Simulation summary

According to r²SCAN, the Ge_S defect in cubic Zn4SeS3 (space group P-43m) (chemically ordered alloy) has a distance from the Ge atom to its nearest neighbour, S (charge +4) of 2.50 Å, a displacement of the Ge atom from the lattice site (charge +4) of 1.64 Å, a distance from the Ge atom to its nearest neighbour, Zn (charge -2) of 2.29 Å and a displacement of the Ge atom from the lattice site (charge -2) of 0.01 Å.